InAl7N2P6 (Pmm2) by r2SCAN-L -> cell volume per atom 18.0 Å3/atom
Ga4AlAs3Sb2 (Imm2), +1.5% biaxial strain in the (100) plane by SevenNet-0+D3(BJ) (machine-learned potential) -> cell volume per atom 25.4 Å3/atom
monoclinic TiMo3W2PtIr (Pm) by DFT-PBEsol -> cell volume per atom 15.2 Å3/atom
chalcopyrite-type CuPN2, -1.2% biaxial strain in the (001) plane by DFT-HSE06 -> cell volume per atom 9.5 Å3/atom
rhombohedral Hg6Cu (R-3m) by r2SCAN+SOC -> cell volume per atom 22.6 Å3/atom
tetragonal VNi2Ge (I4/mmm) by DFT-PBEsol -> cell volume per atom 11.8 Å3/atom
rhombohedral NbSn (R-3m) by PET-OMat-S (machine-learned potential) -> cell volume per atom 20.5 Å3/atom
orthorhombic CS2 (Cmce), at 2 GPa by HSE06+D3 -> cell volume per atom 22.9 Å3/atom
rhombohedral Sc3Ag3VTe8 (R-3m), at 3 GPa by DFT-PBEsol -> cell volume per atom 25.0 Å3/atom
monoclinic Fe2Co2Cu5Au3 (Cm), -1.5% biaxial strain in the (001) plane by DFT-r2SCAN -> cell volume per atom 13.1 Å3/atom
TeSe (P1) by DFT-PBEsol -> cell volume per atom 27.5 Å3/atom
triclinic Zn4Cd6SeSTe8 (P1), -0.5% biaxial strain in the (001) plane by DFT-PBEsol -> cell volume per atom 29.8 Å3/atom
orthorhombic RbTlAu2I4 (I222) by DFT-HSE06 -> cell volume per atom 43.6 Å3/atom
W6Si3C2N (P2), -0.5% biaxial strain in the (001) plane by PET-OMAD-S (machine-learned potential) -> cell volume per atom 12.7 Å3/atom
tetragonal ordered RhIn0.2Al0.8 (P4/mmm) by r2SCAN+SOC -> cell volume per atom 13.9 Å3/atom
tetragonal Ge2ZrSnO6 (P4/mmm) by DFT-r2SCAN -> cell volume per atom 13.4 Å3/atom